Computed values

rVV10 gives FeIn4 (Im-3m) (parallel spins) a density of states within about 0.4 eV of the Fermi level of 0.449 states/eV per atom, a spin polarisation near the Fermi level of 23.35 % and a largest spin moment on one atom of 2.006 μB. PET-OMat-S (machine-learned potential) gives cubic perovskite silver tantalate (lattice fixed to that of KTaO3) a longitudinal speed of sound in a polycrystal of 5.842 km/s, a transverse speed of sound in a polycrystal of 3.048 km/s and an elastic Debye temperature of 431.1 K.